{"compound": "MgZnO2:Nb (Pmc2₁, No. 26) with Nb substituting for 3.12% of the Zn (6.6×10²⁰ cm⁻³)", "system": "chemically ordered alloy, periodic neutral impurities, r2SCAN lattice of the undoped host, spin-orbit coupling neglected", "method": "TASK on r2SCAN geometries", "remark": "not checked against measurements", "computed centroid of the majority-spin Nb d-derived in-gap level, measured from the valence band maximum [eV]": 3.15, "computed bottom of the majority-spin Nb d level in the gap, above the valence band edge [eV]": 3.14, "computed E_top of the majority-spin Nb d gap level − E_VBM [eV]": 3.16, "occupation of the in-gap Nb d level in the majority-spin channel [%]": 100, "Nb contribution to the Nb d level within the band gap, majority-spin channel [%]": 81}